Formula  Symmetry  System  Method  Remark  Substitution energy [eV]
In4SeS3  Pm  I substituting for S (site 1 of 3), 1 in 12  PBEsol  -  0.74
ζ-Nb4C3  -  boron atom occupying a carbon lattice site (site 2 of 2), 1 in 12  RPBE  doubtful: it includes the strain energy of another functional's geometry  0.29
MoP  No. 156  tellurium atom occupying a phosphorus lattice site, 1 in 18  PBE  -  3.08
Ge7Si5  No. 156  phosphorus atom occupying a silicon lattice site (site 4 of 5), 1 in 15  PBE  -  0.30